amorphous SiO2 surface with an OH density of 4.1 nm⁻², reaction O-[C3H9Si]* + AlHMe2 → O-AlHMe* + [C3H9Si]Me (AlHMe2 = hydridodimethylaluminium) at a full inhibitor layer of (dimethylamino)trimethylsilane (bound by SiMe3(NMe2) + H* → SiC3H9* + C2H7N; 2.8 per nm²), less one molecule per cell,, 1.45 nm² periodic slab, gas held at 10 Pa by transition-state theory on ωB97M-V//r²SCAN+rVV10 (remark: not checked against measurements; one patch of a glass that a learned potential made; the slab has a lower form; with estimated vibrations) -> log10 k_fwd (k_fwd in s⁻¹, adsorbed reactant) at 250 °C -2.9